{"formula": "single He atom inserted into amorphous TaN", "case": "in one cell, at the highest saddle of the easiest endless path, with nearby atoms Ta 1.81, Ta 2.00, N 2.08 Å away", "xc": "r2SCAN meta-GGA", "remark": "a learned potential made the glass; no mode is imaginary here, as the unstable one also moves the host", "vibration frequency of the softest of the three helium modes in a static host [cm-1]": 477, "ν2 of He (fixed host, ν1 ≤ ν2 ≤ ν3) [cm-1]": 664, "highest of the three local vibrational mode (LVM) frequencies of He in the frozen host [cm-1]": 1077}